Simulation summary

According to HSE06-D3//r²SCAN+rVV10, CO on NH2/H-terminated Si(100)-(2×1), one of each per dimer, with the NH2 groups all on one side of the dimer row (coverage 0.85 per nm², reacted: CH2NO (with NH2 from the surface, on Si)) (remark: not checked against measurements; other products may be lower) has a reactive adsorption energy relative to the gas-phase molecule (negative = exothermic) of -0.86 eV. According to RPBE-D3//r²SCAN+rVV10, trisilylamine adsorbed on bare monoclinic ZrO2(-111) (coverage 0.75 per nm², reacted: split into SiH3 (on O) and Si2NH6 (on Zr), 1 Si-N bond opened) (remark: not checked against measurements; other products may be lower) has a reactive adsorption energy relative to the gas-phase molecule (negative = exothermic) of -2.08 eV.